RPBE on r²SCAN+rVV10 geometries predicts that a wurtzite AlN(0001) capacitor with short-circuited Pt(111) electrodes (8 cation planes thick, fcc Pt strained to fit the film, abrupt single-domain model, with 1 N added for each outermost cation at its top interface, polarized away from the top interface) (remark: not checked against measurements; an electrode reconstructed; an electrode reconstructed in the reference capacitor; includes any change in the interface's reconstruction) has an energy relative to the stoichiometric interface (N2 reference at 0 K, uncorrected) of 1.37 eV per N added.
RPBE on r²SCAN+rVV10 geometries gives a shorted capacitor of wurtzite AlN (0001) between Ru(0001) electrodes (8 cation planes thick, hcp Ru strained to fit the film, abrupt single-domain model, with 2/3 N added for each outermost cation at its top interface, polarized away from the top interface) (remark: not checked against measurements; includes any change in the interface's reconstruction) an energy relative to the stoichiometric interface (N2 reference at 0 K, uncorrected) of 0.82 eV per N added.